Calculated properties

Si(100)-(2×1), with one NH2 and one H on each dimer, and every NH2 on the same side of the row, band of the Si-N stretch of NH bonded to Hf and Si (one mode per cell) at the reacting site after the step N-H* + HfCl4 → N-HfCl3* + HCl, 1.2 nm² cell; DFT (PBEsol) (remark: not checked against measurements; the product may have lower forms); infrared band strength per cell for out-of-plane polarisation: 50 km/mol